According to DFT-LDA, AlN (wurtzite), Mg content 16.7% and Ta content 8.33% of cation sites ((0001)-oriented film at -1% epitaxial strain, biaxial, one Al$_{36}$Mg$_8$Ta$_4$N$_{48}$ special quasirandom structure, uniform switching through the hexagonal layered (h-BN-type) phase) (remark: not checked against measurements) has a ΔE$_{sw}$ (switching barrier) of 359.5 meV per formula unit, a relative energy of the reversed state (initial state = 0, dopants not redistributed) of 6.4 meV per formula unit and a spontaneous polarization P$_s$ (half the switched charge along c) of 133.3 μC/cm².

According to r2SCAN meta-GGA, polar orthorhombic (Pca21) Hf$_{0.5}$Zr$_{0.5}$O$_2$ with Ti on 6.25% of the cation sites (Hf$_{15}$Zr$_{15}$Ti$_2$O$_{64}$ SQS (one configuration), (111) film strained biaxially by -1%, collective polarization reversal, o-t-o path) (remark: not checked against measurements) has a ΔE$_{sw}$ (switching barrier) of 53.5 meV per formula unit, a relative energy of the reversed state (initial state = 0, dopants not redistributed) of 0.9 meV per formula unit and a spontaneous polarization P$_s$ (half the switched charge along c) of 53.5 μC/cm².

At the r²SCAN+rVV10 level, wurtzite AlN doped with Sc (33.3% of all cation sites), with the dopants restricted to alternating c-planes (Al$_{32}$Sc$_{16}$N$_{48}$ cell at zero stress, most favorable ferroelectric switching path found without constraints in 48 formula units) (remark: not checked against measurements) shows a ΔE$_{sw}$ (switching barrier) of 72.7 meV per formula unit.

According to r2SCAN meta-GGA, polar orthorhombic (Pca21) Hf0.5Zr0.5O2 with La on 12.5% of the cation sites and F on 6.25% of the anion sites (stress-free, one quasi-random Hf14Zr14La4O60F4 cell, uniform polarization reversal with oxygen crossing the cation planes, through Pbcm) (remark: not checked against measurements) has a ΔE$_{sw}$ (switching barrier) of 157.0 meV per formula unit, a relative energy of the reversed state (initial state = 0, dopants not redistributed) of 18.9 meV per formula unit and a spontaneous polarization P$_s$ (half the switched charge along c) of 68.5 μC/cm².

According to HSE06 on r²SCAN+rVV10 geometries, wurtzite-type GaN doped with zinc on 4.17% of the cation sites and oxygen on 4.17% of the anion sites (fully relaxed, one Ga$_{46}$Zn$_2$N$_{46}$O$_2$ SQS, lowest unconstrained polarization switching pathway found for 48 f.u.) (remark: not checked against measurements) has a ΔE$_{sw}$ (switching barrier) of 107.5 meV per formula unit.

At the HSE06 on r²SCAN+rVV10 geometries level, wurtzite AlN with In on 16.7% of the cation sites ((0001) film at -2% biaxial strain, one quasi-random Al40In8N48 cell, uniform polarization reversal through the layered hexagonal structure) (remark: not checked against measurements) shows a ΔE$_{sw}$ (switching barrier) of 654.6 meV per formula unit.

According to HSE06 on r²SCAN+rVV10 geometries, polar Pca2₁ Hf$_{0.5}$Zr$_{0.5}$O$_2$ containing Mg on 3.12% of cation sites together with compensating O-site vacancies on 1.56% of O sites ((001) film, -1% biaxial strain, one Zr$_{16}$Hf$_{15}$MgO$_{63}$ SQS, lowest-barrier unconstrained switching path found, 32 f.u.) (remark: not checked against measurements; the path passes a structure below both polar states) has a ΔE$_{sw}$ (switching barrier) of 35.4 meV per formula unit.

According to GGA-PBEsol, polar Pca2₁ Hf$_{0.5}$Zr$_{0.5}$O$_2$ containing La on 6.25% of cation sites together with compensating O-site vacancies on 1.56% of O sites ((001) film with ε$_{xx}$ = ε$_{yy}$ = -2% in the film plane, one Hf$_{15}$Zr$_{15}$La$_2$O$_{63}$ SQS supercell, homogeneous reversal, former spacer layers carrying the polarization afterwards and former polar layers acting as spacers) (remark: not checked against measurements) has a ΔE$_{sw}$ (switching barrier) of 55.0 meV per formula unit, a relative energy of the reversed state (initial state = 0, dopants not redistributed) of 38.2 meV per formula unit and a spontaneous polarization P$_s$ (half the switched charge along c) of 52.8 μC/cm².

According to r²SCAN+rVV10, polar orthorhombic (Pca21) HfO2 with In on 6.25% of the cation sites and Ta on 6.25% of the cation sites (stress-free, one quasi-random Hf28In2Ta2O64 cell, uniform polarization reversal with the polar and spacer layers swapping roles) (remark: not checked against measurements) has a ΔE$_{sw}$ (switching barrier) of 77.3 meV per formula unit, a relative energy of the reversed state (initial state = 0, dopants not redistributed) of 0.9 meV per formula unit and a spontaneous polarization P$_s$ (half the switched charge along c) of 53.9 μC/cm².

At the HSE06 on r²SCAN+rVV10 geometries level, polar orthorhombic (Pca2_1) HfO$_2$, Zr on 25% of cation sites, dopants filling adjacent cation planes in turn, planes normal to the polar phase's c axis (stress-free Hf$_{24}$Zr$_8$O$_{64}$ supercell, uniform polarization switching with interchange of the polar and nonpolar layers) (remark: not checked against measurements; may be too low, as this method's own top may lie elsewhere; another path to the same state is lower) shows a ΔE$_{sw}$ (switching barrier) of 48.6 meV per formula unit.

At the r²SCAN+rVV10 level, polar Pca2₁ HfO$_2$ containing Yb on 12.5% of cation sites together with compensating O-site vacancies on 3.12% of O sites (fully relaxed, one Hf$_{28}$Yb$_4$O$_{62}$ SQS, lowest unconstrained polarization switching pathway found for 32 f.u.) (remark: not checked against measurements) shows a ΔE$_{sw}$ (switching barrier) of 34.0 meV per formula unit.

According to r2SCAN meta-GGA, wurtzite-type Al$_{0.67}$Sc$_{0.33}$N doped with magnesium on 2.08% of the cation sites and oxygen on 2.08% of the anion sites (zero external stress, single Al$_{31}$Sc$_{16}$MgN$_{47}$O SQS cell, concerted ferroelectric switching via layered hexagonal geometry) (remark: not checked against measurements) has a ΔE$_{sw}$ (switching barrier) of 86.8 meV per formula unit and a relative energy of the reversed state (initial state = 0, dopants not redistributed) of 4.8 meV per formula unit.

At the DFT-LDA level, polar orthorhombic (Pca21) Hf0.5Zr0.5O2 with Ta on 6.25% of the cation sites and N on 3.12% of the anion sites (stress-free, one quasi-random Hf15Zr15Ta2O62N2 cell, lowest unconstrained path found for polarization reversal in 32 formula units) (remark: not checked against measurements) shows a ΔE$_{sw}$ (switching barrier) of 56.5 meV per formula unit.

At the r2SCAN meta-GGA level, polar orthorhombic (Pca21) HfO$_2$ with Ce on 37.5% of the cation sites (zero stress, one Hf$_{20}$Ce$_{12}$O$_{64}$ SQS supercell, coherent switching, oxygen moving across the cation planes, Pbcm pathway) (remark: not checked against measurements; the polar phase is strongly distorted) shows a ΔE$_{sw}$ (switching barrier) of 159.6 meV per formula unit, a relative energy of the reversed state (initial state = 0, dopants not redistributed) of -1.4 meV per formula unit and a spontaneous polarization P$_s$ (half the switched charge along c) of 83.6 μC/cm².

At the r2SCAN meta-GGA level, Sc- and Nb-codoped o-HfO$_2$ (Pca2₁), Sc at 12.5% and Nb at 12.5% of the cation sublattice (stress-free, one Hf$_{24}$Sc$_4$Nb$_4$O$_{64}$ SQS, homogeneous ferroelectric reversal along the tetragonal-mediated path) (remark: not checked against measurements) shows a ΔE$_{sw}$ (switching barrier) of 70.2 meV per formula unit, a relative energy of the reversed state (initial state = 0, dopants not redistributed) of -0.6 meV per formula unit and a spontaneous polarization P$_s$ (half the switched charge along c) of 52.9 μC/cm².

According to DFT-LDA, wurtzite Al$_{0.83}$Sc$_{0.17}$N containing 8.33 at.% lutetium relative to total cations (fully relaxed, one Al$_{36}$Sc$_8$Lu$_4$N$_{48}$ SQS, lowest unconstrained polarization switching pathway found for 48 f.u.) (remark: not checked against measurements) has a ΔE$_{sw}$ (switching barrier) of 66.4 meV per formula unit.

According to r2SCAN meta-GGA, charge-compensated wurtzite Al$_{0.83}$Sc$_{0.17}$N with 4.17% of the cation sites and 4.17% of the N sites vacant (zero external stress, single Al$_{38}$Sc$_8$N$_{46}$ SQS cell, concerted ferroelectric switching via layered hexagonal geometry) (remark: not checked against measurements) has a ΔE$_{sw}$ (switching barrier) of 90.6 meV per formula unit and a relative energy of the reversed state (initial state = 0, dopants not redistributed) of 0.9 meV per formula unit.

According to r²SCAN+rVV10, wurtzite AlN containing 8.33 at.% scandium relative to total cations ((0001) film, 0% biaxial strain, one Al$_{44}$Sc$_4$N$_{48}$ SQS, lowest-barrier unconstrained switching path found, 48 f.u.) (remark: not checked against measurements) has a ΔE$_{sw}$ (switching barrier) of 83.5 meV per formula unit.

According to r2SCAN meta-GGA, polar orthorhombic (Pca21) ZrO$_2$ with Ta on 3.12% of the cation sites and N on 1.56% of the anion sites (fully relaxed at zero stress, one Zr$_{31}$TaO$_{63}$N special quasirandom structure, uniform switching path that exchanges the polar and spacer layers) (remark: not checked against measurements; another path to the same state is lower) has a ΔE$_{sw}$ (switching barrier) of 74.0 meV per formula unit.

According to HSE06 on r²SCAN+rVV10 geometries, polar orthorhombic (space group No. 29) HfO$_2$ co-substituted with Al (12.5% of cation sites) and Ce (6.25% of cation sites) plus compensating O-site vacancies (3.12% of O sites) (fully relaxed at zero stress, one Hf$_{26}$Al$_4$Ce$_2$O$_{62}$ special quasirandom structure, uniform switching path that exchanges the polar and spacer layers) (remark: not checked against measurements) has a ΔE$_{sw}$ (switching barrier) of 17.8 meV per formula unit.

According to r2SCAN meta-GGA, polar Pca2₁ Hf$_{0.5}$Zr$_{0.5}$O$_2$ containing Fe on 6.25% of cation sites together with compensating O-site vacancies on 1.56% of O sites (fully relaxed at zero stress, one Hf$_{15}$Zr$_{15}$Fe$_2$O$_{63}$ special quasirandom structure, uniform switching path that exchanges the polar and spacer layers) (remark: not checked against measurements; another path to the same state is lower) has a ΔE$_{sw}$ (switching barrier) of 63.0 meV per formula unit.

According to HSE06 on r²SCAN+rVV10 geometries, Al- and Ta-codoped o-HfO$_2$ (Pca2₁), Al at 3.12% and Ta at 3.12% of the cation sublattice (fully relaxed, one Hf$_{30}$AlTaO$_{64}$ SQS, lowest unconstrained polarization switching pathway found for 32 f.u.) (remark: not checked against measurements) has a ΔE$_{sw}$ (switching barrier) of 54.9 meV per formula unit.

At the GGA-PBEsol level, wurtzite GaN with Y on 8.33% of the cation sites ((0001) film at -2% biaxial strain, one quasi-random Ga44Y4N48 cell, uniform polarization reversal through the layered hexagonal structure) (remark: not checked against measurements) shows a ΔE$_{sw}$ (switching barrier) of 560.9 meV per formula unit and a relative energy of the reversed state (initial state = 0, dopants not redistributed) of 0.3 meV per formula unit.

According to GGA-PBEsol, polar orthorhombic (Pca21) ZrO2 with Al on 6.25% of the cation sites and compensating vacancies on 1.56% of the O sites ((001) film at +1% biaxial strain, one quasi-random Zr30Al2O63 cell, uniform polarization reversal with the polar and spacer layers swapping roles) (remark: not checked against measurements) has a ΔE$_{sw}$ (switching barrier) of 16.4 meV per formula unit, a relative energy of the reversed state (initial state = 0, dopants not redistributed) of 15.3 meV per formula unit and a spontaneous polarization P$_s$ (half the switched charge along c) of 37.8 μC/cm².

According to r²SCAN+rVV10, AlN (wurtzite), Zn content 12.5% and Si content 12.5% of cation sites (fully relaxed, one Al$_{36}$Zn$_6$Si$_6$N$_{48}$ SQS, lowest unconstrained polarization switching pathway found for 48 f.u.) (remark: not checked against measurements) has a ΔE$_{sw}$ (switching barrier) of 84.3 meV per formula unit.

At the r²SCAN+rVV10 level, polar orthorhombic (space group No. 29) HfO$_2$ co-substituted with La (6.25% of cation sites) and Sc (6.25% of cation sites) plus compensating O-site vacancies (3.12% of O sites) (fully relaxed at zero stress, one Hf$_{28}$La$_2$Sc$_2$O$_{62}$ special quasirandom structure, uniform switching path that exchanges the polar and spacer layers) (remark: not checked against measurements) shows a ΔE$_{sw}$ (switching barrier) of 63.0 meV per formula unit, a relative energy of the reversed state (initial state = 0, dopants not redistributed) of 22.9 meV per formula unit and a spontaneous polarization P$_s$ (half the switched charge along c) of 44.1 μC/cm².

According to HSE06 on r²SCAN+rVV10 geometries, Y- and Nb-codoped o-ZrO$_2$ (Pca2₁), Y at 6.25% and Nb at 6.25% of the cation sublattice (Zr$_{28}$Y$_2$Nb$_2$O$_{64}$ SQS (one configuration), (001) film strained biaxially by 0%, collective polarization reversal, o-t-o path) (remark: not checked against measurements) has a ΔE$_{sw}$ (switching barrier) of 29.3 meV per formula unit.

According to r2SCAN meta-GGA, wurtzite AlN containing 8.33 at.% lanthanum relative to total cations ((0001)-oriented film at -1% epitaxial strain, biaxial, one Al$_{44}$La$_4$N$_{48}$ special quasirandom structure, uniform switching through the hexagonal layered (h-BN-type) phase) (remark: not checked against measurements) has a ΔE$_{sw}$ (switching barrier) of 497.9 meV per formula unit, a relative energy of the reversed state (initial state = 0, dopants not redistributed) of 0.8 meV per formula unit and a spontaneous polarization P$_s$ (half the switched charge along c) of 131.6 μC/cm².

At the r²SCAN+rVV10 level, wurtzite GaN with Gd on 8.33% of the cation sites ((0001) film at +2% biaxial strain, one quasi-random Ga44Gd4N48 cell, lowest unconstrained path found for polarization reversal in 48 formula units) (remark: not checked against measurements) shows a ΔE$_{sw}$ (switching barrier) of 91.0 meV per formula unit.

According to HSE06 on r²SCAN+rVV10 geometries, AlN (wurtzite), Zn content 8.33% and Si content 8.33% of cation sites ((0001) film, 0% biaxial strain, one Al$_{40}$Zn$_4$Si$_4$N$_{48}$ SQS, lowest-barrier unconstrained switching path found, 48 f.u.) (remark: not checked against measurements) has a ΔE$_{sw}$ (switching barrier) of 87.3 meV per formula unit.

According to HSE06 on r²SCAN+rVV10 geometries, polar Pca2₁ ZrO$_2$ containing Sr on 3.12% of cation sites together with compensating O-site vacancies on 1.56% of O sites ((001) film, +2% biaxial strain, one Zr$_{31}$SrO$_{63}$ SQS, lowest-barrier unconstrained switching path found, 32 f.u.) (remark: not checked against measurements; the path passes a structure below both polar states; its saddle is one of uniform reversal) has a ΔE$_{sw}$ (switching barrier) of 9.0 meV per formula unit.

According to HSE06 on r²SCAN+rVV10 geometries, polar Pca2₁ Hf$_{0.5}$Zr$_{0.5}$O$_2$ containing Al on 6.25% of cation sites together with compensating O-site vacancies on 1.56% of O sites ((001) film, -2% biaxial strain, one Hf$_{15}$Zr$_{15}$Al$_2$O$_{63}$ SQS, lowest-barrier unconstrained switching path found, 32 f.u.) (remark: not checked against measurements) has a ΔE$_{sw}$ (switching barrier) of 29.7 meV per formula unit.